Q: What does RPBE at r2SCAN's lattice give for the Oᵢ–Cᵢ center in 4H-SiC (space group P6₃mc) (4H polytype, charge 0, C1 symmetry, local vibrational mode: the highest of 6)?
A: The harmonic vibrational frequency is 1235 1/cm.

Task: estimate the r2SCAN+rVV10 result for wurtzite-structure Al₀.₆₇Sc₀.₃₃N with 8.33% of its cation sites occupied by La ((0001) film, in-plane biaxial strain +1%, a single quasi-random Al₂₈Sc₁₆La₄N₄₈ configuration).
Answer: average Born dynamical charge of N transverse to the c axis -2.89 e and average Born effective charge of N along the c axis -3.04 e

Task: estimate the harmonic transition-state theory on optB88-vdW//rev-vdW-DF2 result for the reaction cyclo[CH(SiCl3)CHCHCHCH]* → (Cp)* + SiCl3* on Si-terminated CoSi2(111) (remark: the same calculation in rev-vdW-DF2 missed its lab check on barriers).
Answer: log₁₀ of the forward rate constant kf (s⁻¹) at 200 °C -2.1, log₁₀ of the forward rate constant kf (s⁻¹) at 300 °C 0.3, log₁₀ of the forward rate constant kf (s⁻¹) at 400 °C 1.9, log10 of the reverse rate constant in s⁻¹ at 300 °C, per site at unit coverages -4.3 and log10 of the probability of reaction per surface impingement from the gas at 300 °C -10.6

Task: estimate the transition-state theory on rev-vdW-DF2//r2SCAN+rVV10 result for the reaction O-H* + Hf(NMe2)4 → O-Hf(NMe2)3* + HNMe2 (Hf(NMe2)4 = tetrakis(dimethylamido)hafnium) at a full inhibitor layer of aniline (bound by aniline + OH* → C6H6N* + H2O; 4.2 per nm²) on Cu₂O(100) slab with 5.6 bridge-bonded OH per nm² (native Cu oxide model) (surface cell area 1.43 nm², p = 10 Pa) (remark: not checked against measurements; from a constrained structure, not a true saddle; the final products' energy is unknown; with estimated vibrations).
Answer: base-10 logarithm of the per-site net rate in s⁻¹ at 150 °C, assuming no competing reactions -55.6, base-10 logarithm of the per-site net rate in s⁻¹ at 250 °C, assuming no competing reactions -46.0 and base-10 logarithm of the per-site net rate in s⁻¹ at 350 °C, assuming no competing reactions -39.5

Task: estimate the PBEsol on r2SCAN+rVV10 geometries result for a free-standing (211) film of 5 cation layers cut from antipolar orthorhombic (Pbca) ZrO2 (indexed on a 10.1 × 5.3 × 5.1 Å cell, with 4 H2O taken up on each face per 91 Å² cell) (remark: the same calculation in r2SCAN+rVV10 missed its lab check).
Answer: surface energy per unit area (mean of both faces, relative to the crystal and free H2O at 0 K) 0.27 J/m^2 and adsorption energy per H₂O relative to the bare film (negative if favorable) -1.317 eV

Q: What does PBE0-D3(BJ) give for the gas-phase reaction NbCl5 → NbCl4 + Cl?
A: The Nb-Cl bond distance to the departing ligand in the reactant complex is 2.312 angstrom, the cumulative Wiberg-Mayer bond order of the leaving ligand to the remaining fragment is 0.95, the compliance-based force constant of the bond that breaks is 216 N/m, the net charge on the dissociating ligand in the undissociated reactant from Bader analysis is -0.51 e and the electronic dissociation energy to unrelaxed fragments is 358 kJ mol⁻¹.

Task: estimate the LC-ωPBE-D3(BJ)/SMD//B3LYP-D4 with no outer waters result for aqueous [MgCl(OH)(H₂O)₄] (oct, singlet) → [MgCl(OH)(H₂O)₃] (TBP, singlet) conversion (stoichiometry completed with H₂O(l)) (remark: not checked against measurements).
Answer: standard ΔG at 25 °C 1.1 kJ mol⁻¹

Task: estimate the ωB97X-D3(BJ) result for gaseous Ga(OEt) (name: ethoxogallium).
Answer: Hirshfeld atomic charge of Ga 0.28 e and partial charge of the coordinated ethoxy group in the Hirshfeld scheme -0.28 e